Computed values

compound  space group  method  result
LaMg4Ir  Pmma  DFT (r2SCAN)  quadrupole coupling size (Ir) 445 MHz; highest NQR line (Ir) 230 MHz
CoNi2Ir  Pmm2  DFT (r2SCAN)  quadrupole coupling size (Ir) 166 MHz; highest NQR line (Ir) 85.2 MHz
Sr5Mg2Zn  Pbam  DFT (r2SCAN)  quadrupole coupling size (Zn) 9.09 MHz; highest NQR line (Zn) 2.66 MHz
LaOs2B2  Fddd  DFT (r2SCAN)  quadrupole coupling size (Os) 791 MHz; highest NQR line (Os) 408 MHz